First-principles data

(100) silicon substrate, originally bare with buckled dimers in a p(2×2) pattern, that has taken up 5.1 × 10¹⁴ H atoms cm⁻², recoil ejection of SiH from the surface, SiH group with 3 Si–Si bonds to the solid and its Si at 1.39 Å below the outermost atom, launched as a whole with 9.696 eV along the outward normal, 1.18 nm² surface cell, T = 0 K, single trajectory / r2SCAN molecular dynamics / backward pull on the SiH unit 75.12 fs into the trajectory: 0.43 eV/Å / backward pull on the SiH unit 93.74 fs into the trajectory: 0.65 eV/Å / backward pull on the SiH unit 115.68 fs into the trajectory: 0.44 eV/Å